Computed values

When V substituting for Ge (site 2 of 2) in 4H-Ge (P63/mmc) (1 in 32) is calculated with r2SCAN0 (remark: doubtful: the moment doesn't fit the electron count, so bands are partly filled on this k-mesh), the theoretical widest gap near the Fermi level is 0.800 eV, the theoretical gap between filled and empty levels is 0.000 eV, the net spin moment of the cell is 2 μB and the largest spin moment on one atom is 2.125 μB. We ran mTASK on a cadmium-on-gallium substitution (CdGa) (4-fold site) in Ca₂Ga₂O₅ (Ima2) (12.5% Cd doping) (remark: doubtful: the moment doesn't fit the electron count, so bands are partly filled on this k-mesh) and found that its net spin moment of the cell is 0.778 μB and its largest spin moment on one atom is 0.147 μB. We ran vdW-DF3-opt1 on F substituting for N in δ-WN (P-6m2) (25% F) and found that its density of states within about 0.4 eV of the Fermi level is 0.448 states/eV per atom. We ran r2SCAN meta-GGA on Sc₆SiS₅ (C2/m) and found that its lattice constant a is 6.437 Å, its lattice constant b is 11.17 Å, its lattice constant c is 6.450 Å, its density is 3.480 g/cm³, its mean distance to the nearest neighbour is 2.605 Å and its β of the conventional cell is 109.4 °. We ran r2SCAN meta-GGA on a neutral phosphorus monovacancy (VP) (site 2 of 5) in In₇GaP₅As₃ (P3m1) (48-atom supercell) (remark: doubtful) and found that its net spin moment of the cell is 0.984 μB. When MnTe₂ (Cmcm) is calculated with PBEsol+DMFT, the largest lasting moment of a d shell in the paramagnet is 3.327 μB and the largest instantaneous moment of a d shell is 3.519 μB. When VZn₅Pt₃ (Imm2) is calculated with vdW-DF2, the density of states within about 0.4 eV of the Fermi level is 0.553 states/eV per atom, the spin polarisation near the Fermi level is 30.02 % and the largest spin moment on one atom is 1.711 μB. When a tungsten-on-vanadium substitution (W_{V}) in Ti₂V₂GeSi (P4mm) (1 in every 8 substituted) is calculated with PET-OMat-S (machine-learned potential), the substitution energy is 0.54 eV. We ran mTASK on the (100) facet of KBiO₂ (C2/c) (film 6.4 angstroms in thickness) and found that its ionization energy is 4.62 eV. When Hf₂ZrN₂ (R3m) is calculated with PET-OMat-S (machine-learned potential), the elastic constant C44 is 54.73 GPa, the Poisson's ratio (Hill average) is 0.304, the longitudinal speed of sound in a polycrystal is 5.053 km/s, the transverse speed of sound in a polycrystal is 2.682 km/s and the elastic Debye temperature is 368.0 K. We ran HSE06 hybrid DFT on Ag3NbSe3Te (R3m) and found that its volume is 31.5 Å³ per atom. When Heusler TiFe₂Sn (Fm3̄m) is calculated with r2SCAN+rVV10, the median energy of the optical transitions is 2.263 eV. We ran DFT-LDA on Ca₈Pt₁₆Al₁₁GaSi₄ (Imm2) and found that its density of states within about 0.4 eV of the Fermi level is 0.482 states/eV per atom. We ran DFT (PBEsol) on Ca2Ni3AgSb4 (P-4m2) and found that its density of states within about 0.4 eV of the Fermi level is 0.464 states/eV per atom. When Cs2KCuF6 (Fm-3m) is calculated with HSE06 hybrid DFT, the theoretical widest gap near the Fermi level is 4.317 eV, the theoretical gap between filled and empty levels is 4.186 eV and the largest spin moment on one atom is 1.302 μB. We ran BEEF-vdW on HfTa₃C₃ (R3m) and found that its density of states within about 0.4 eV of the Fermi level is 0.411 states/eV per atom. We ran SCAN+rVV10 on MgZrPd (P31m) (remark: doubtful: the average over energy may be far from the value at the Fermi level itself, and can even change the other way) and found that its density of states within about 0.4 eV of the Fermi level is 0.780 states/eV per atom. We ran DFT-LDA on the (100) surface of Pb4S2SeTe (C2/m) (21.1 Å film) and found that its electron affinity is 4.59 eV. We ran DFT (PBEsol) on La3MoW2N6 (C2/m) (remark: doubtful: it relaxed to a cell whose proportions differ from the given one's by over 8%) and found that its formation energy is -1.16 eV per atom. We ran DFT (PBEsol) on the (010) facet of TaNb₂Mo₃ (Amm2) (film 9.6 angstroms in thickness) and found that its work function is 3.94 eV. We ran DFT (PBEsol) on CaLaPdCu (F4̄3m) and found that its density of states within about 0.4 eV of the Fermi level is 0.629 states/eV per atom. When the (010) facet of EuIrSn₂ (Cmcm) (film 5.5 angstroms in thickness) is calculated with DFT (PBEsol), the work function is 3.19 eV. We ran HSE06 hybrid DFT on the (101̄1) facet of Au₂AgZn₄ (R3̄m) (film 7.4 angstroms in thickness) and found that its density of states within about 0.2 eV of the Fermi level is 0.274 states/eV per atom. We ran r2SCAN meta-GGA on a tungsten-on-titanium substitution (WTi) in LiNbO3-type ZnTiO₃ (1 in every 8 substituted) (remark: doubtful: two programs disagree under PBEsol) and found that its largest spin moment on one atom is 1.143 μB.